crystal & space group & functional & result \\
\hline
CsAuI2Cl & I4/mmm & r²SCAN + SOC & spin-splitting energy ΔE (VB) 0.00 meV; valence-band spin-splitting constant 0.00 eV Å; spin-splitting energy ΔE (CB) 0.00 meV; conduction-band spin-splitting coefficient α 0.00 eV Å \\
rhombohedral Ba₂Pd₆BiAs & R3̄m & r²SCAN & Ba 5d partial density of states at the Fermi level per eV per Ba atom 0.36; Pd 4d partial density of states at the Fermi level per eV per Pd atom 0.37; Bi 6s partial density of states at the Fermi level per eV per Bi atom 0.046; Bi 6p partial density of states at the Fermi level per eV per Bi atom 1.01; As 4s partial density of states at the Fermi level per eV per As atom 0.067; As 4p partial density of states at the Fermi level per eV per As atom 0.39 \\
triclinic Cs₂Hg₂NiBr₈ & P1̄ & HSE06 & calculated minimum vertical gap between the valence and conduction bands 2.71 eV; calculated electronic band gap Eg with SOC included 2.69 eV \\
orthorhombic La₄CoSnBi & Cmcm & r²SCAN & average Bader charge of La 1.25 e; average Bader charge of Co -1.35 e; average Bader charge of Sn -1.95 e; average Bader charge of Bi -1.72 e \\
La4Ge2Bi & I-42d & r²SCAN & mean atomic volume 31 Å3/atom \\
tetragonal PdAu₂Zn₃ & P4/mmm & r²SCAN & reflectance at 450 nm 48 %; reflectance at 550 nm 76 %; reflectance at 633 nm 91 %; reflectance at 650 nm 92 % \\
hexagonal Hf₂Ga & P6₃/mmc & r²SCAN & ρλ figure of merit along the worst transport axis 16.0 ×10⁻¹⁶ Ω m² \\
monoclinic AgNpO₄ & P2₁/c & r²SCAN & hole eff. mass (8° from bc-plane normal) 1.5 m_0; hole effective mass along the b axis 5.7 m_0; mh* (8° from c) 6.4 m_0 \\
orthorhombic Ca₂MgPt₂ & Immm & r²SCAN & 400–700 nm absorption cross section per volume of a sphere in water in the small-particle limit 24 μm²/μm³; 700–1350 nm absorption cross section per volume of a sphere in water in the small-particle limit 8.2 μm²/μm³ \\
orthorhombic CuScGeTe₃ & Cmcm & r²SCAN+rVV10 & ΔEf -0.5 eV atom⁻¹ \\
tetragonal Zr₅Fe₂Bi & I4/mcm & r²SCAN & magnitude of the spin contribution to the iron magnetic moment in the presence of SOC 2.28 μB \\
orthorhombic Al₅As₂PSe₃ & Pmm2 & r²SCAN & density of states effective mass for electrons 0.60 m_0; effective density of states at the conduction band edge at 300 K 1.2e+19 cm^-3; CB1–CB2 separation 0.12 eV; hole eff. mass 1.1 m_0; hole density-of-states effective mass 2.6 m_0; 300 K effective density of valence-band states NV 1e+20 cm^-3 \\